{"compound": "HZO (HfZrO4)", "space_group": "Pc", "system": "nearest-neighbor C_O–H_i pair, O site, 2 Hf + 2 Zr neighbours at a mean 2.19 Å, net moment 1 μB at charge -2 and 0 μB at charge -3, metastable form at charge -2", "method": "HISS", "remark": "one charge is never the lowest (negative U); such values missed their lab check", "vertical luminescence energy for conduction-band electron capture, initial defect charge -2 [eV]": 1.78, "vertical defect-to-conduction-band transition energy, initial charge -3 [eV]": 3.87}
{"compound": "alpha-germanium", "system": "nearest-neighbor As_Ge–V_Ge pair, net spin moment: 1 μB for charge 0, 0 μB for charge -1", "method": "DD-r2SCAN", "remark": "the spin is unsure; depends on the cell's size; such values missed their lab check", "vertical luminescence energy for conduction-band electron capture, initial defect charge 0 [eV]": 0.45, "vertical defect-to-conduction-band transition energy, initial charge -1 [eV]": 0.59, "vertical emission energy for radiative capture of a hole by the defect in charge state -1 [eV]": 0.11, "optical ionization energy (vertical) for hole detrapping from charge 0 [eV]": 0.25}
{"compound": "monoclinic hafnium oxide", "space_group": "P2_1/c", "system": "nearest-neighbor La_Hf–Zr_Hf pair, net spin moment: 3 μB for charge +2, 2 μB for charge +1", "method": "DD-r2SCAN", "remark": "such values missed their lab check", "vertical luminescence energy for conduction-band electron capture, initial defect charge +2 [eV]": 4.48}
{"compound": "monoclinic IGZO (InGaZnO4)", "space_group": "P2/m", "system": "nearest-neighbor Mg_Zn–V_Zn pair, ordered cations, spin moment of 1 μB in the -1 charge state and 0 μB in the -2 charge state", "method": "DD-r2SCAN", "remark": "one charge is never the lowest (negative U); such values missed their lab check", "vertical luminescence energy for conduction-band electron capture, initial defect charge -1 [eV]": 0.72, "vertical defect-to-conduction-band transition energy, initial charge -2 [eV]": 3.37, "vertical emission energy for radiative capture of a hole by the defect in charge state -2 [eV]": 0.71, "optical ionization energy (vertical) for hole detrapping from charge -1 [eV]": 3.36}